DFT results

Within r2SCAN+U, WMnF5 (Amm2) is found to have a largest site-resolved magnetic moment of 4.17 μB, a magnetization of 0.00 T and an energetic preference for ferromagnetism over the lowest-lying alternative ordering of -42.1 meV per magnetic atom.
Within HSE06+D3, NiMgO2 (P4/mmm) is found to have a largest site-resolved magnetic moment of 1.66 μB, a magnetization of 0.00 T and an energetic preference for ferromagnetism over the lowest-lying alternative ordering of -136 meV per magnetic atom.
KRuS2O8 (R-3) was studied in DFT (r2SCAN) (remark: the magnetic order is undecided), where its largest site-resolved magnetic moment equals 0.64 μB, its magnetization equals 0.00 T and its energetic preference for ferromagnetism over the lowest-lying alternative ordering equals 0.0 meV per magnetic atom.
Within r2SCAN+rVV10, TlSrBa2 (I4/m) is found to have a largest site-resolved magnetic moment of 0.15 μB, a magnetization of 0.03 T, a spin polarization ratio at the Fermi energy (absolute value) of 99 % and an energetic preference for ferromagnetism over the lowest-lying alternative ordering of 33 meV per magnetic atom.